Computed values

* Ge dangling bond back-bonded to two Ge and one O near the Al2O3/Ge(001) interface, 0.9 Å into the Ge from interface 1, the upper (001) face of Ge against Al2O3, total charge -1, reaction: Ge-H + H in a bond of the channel → bare Ge + H2: HISS (remark: one path at one site in one model; not checked against measurements) energy of the transition state relative to the neutral dangling bond alone, H2 in the gas and an electron at the conduction edge of Ge 1.13 eV, energy of the final state relative to the neutral dangling bond alone, H2 in the gas and an electron at the conduction edge of Ge -0.54 eV